r2SCAN gives CaNb2O4 in No. 62 a magnetic moment of 0.00 Bohr magnetons per atom.
r²SCAN+rVV10 predicts that MgZn2Cl6 in No. 15 has a magnetic moment of 0.00 Bohr magnetons per atom.
r2SCAN predicts that Ir6ZnAl5 in No. 65 has a magnetic moment of 0.00 Bohr magnetons per atom.
HSE06 gives BaLa2O4 in R3m a magnetic moment of 0.00 Bohr magnetons per atom.
r2SCAN predicts that Nb6AsS7 in No. 174 has a magnetic moment of 0.00 Bohr magnetons per atom.
r2SCAN gives α-disodium disilicate a magnetic moment of 0.00 Bohr magnetons per atom.
r2SCAN predicts that KInO2 in R-3m has a magnetic moment of 0.00 Bohr magnetons per atom.
r²SCAN+rVV10 predicts that Cd2Sn2Sb3As in No. 5 has a magnetic moment of 0.00 Bohr magnetons per atom.